formula	space group	case	theory	remark	result	experiment
HfO$_{2}$	Pca2$_{1}$, orthorhombic	-	PBEsol	-	static dielectric constant ε$_{0}$ 21.4	HfO2 (orthorhombic ferroelectric, Pca21): static permittivity = 30 (approximate value, polycrystalline film)
ordered CoNiAs$_{1.5}$P$_{0.5}$	Pmm2, orthorhombic	5 GPa	PET-MAD-S 1.6 (machine-learned potential)	-	cell volume per atom 12.9 Å3/atom	-
BaSrMgO3	Imm2	-	PBEsol	-	electron band mass 0.36 m0	-
rocksalt SrS	-	+3% axial strain along [001] at fixed cross-section	WC	-	calculated direct band gap 2.925 eV	unstrained SrS (NaCl structure, Fm-3m): smallest direct gap = 4.83 eV (2 K, at X)
AlGa$_{2}$N$_{3}$	P3m1, trigonal	+1.6% biaxial strain parallel to (10$\bar{1}$0)	PBEsol	-	elastic strain energy 6.651 meV/atom; mean in-plane stress (negative in compression) 6.051 GPa	-
WN	P63/mmc	-	TPSS	doubtful: it includes the strain energy of another functional's geometry	energy difference ΔE with respect to the I4/mmm phase -191.8 meV/atom	-
fcc Ti	-	-	LDA	-	N(E) within ~0.2 eV of E$_{F}$ 1.595 states/eV per atom; mean carrier speed at the Fermi energy 3.746 10⁵ m/s; Hill shear modulus 33.31 GPa; E$_{Hill}$ 91.57 GPa; second-order elastic constant C$_{11}$ 141.0 GPa; second-order elastic constant C$_{12}$ 111.8 GPa	Ti (P63/mmc): shear modulus = 42 GPa (293 K), Young's modulus = 110 GPa (approximate)
ordered CdS$_{0.5}$Se$_{0.5}$	R$\bar{3}$m, rhombohedral	-	LDA	-	cell volume per atom 20.4 Å3/atom	-
GaFeZn$_{2}$O$_{5}$	P6$_{3}$/mmc, hexagonal	-	PBE+U	-	cell volume per atom 11.6 Å3/atom	-
ordered Ga$_{0.8}$Al$_{0.2}$P	Imm2, orthorhombic	-3.6% biaxial strain parallel to (001)	PBE	doubtful: differences from other cells or methods may come from unequal k-meshes, smearings or other settings	electron band mass 0.31 m0	-
Mo$_{2}$WHfN$_{4}$	P3m1, trigonal	7.5 GPa	r2SCAN	-	a 2.869 Å; length of lattice vector c 11.46 Å; mass per unit volume 12.40 g/cm3; mean nearest-neighbour (NN) spacing 2.177 Å; smallest first-neighbour distance of tungsten 2.171 Å; maximum distance from W to its first-shell neighbors 2.178 Å	-
Hg2B2O5	P-1	on the lattice of Cd2B2O5	mBJ	-	electron band mass 0.60 m0	-